DFT results

Compound & Symmetry & Functional & Remark & Highest zone-center phonon frequency [cm-1] \\
\hline
rhombohedral In$_{3}$Al$_{2}$NSb$_{4}$ & R3m, no. 160 & PET-OMAD-S (machine-learned potential) & without LO-TO splitting & 692 \\
tetragonal Pt$_{5}$Mg & P4/mmm, no. 123 & GGA-PBEsol & without LO-TO splitting & 301 \\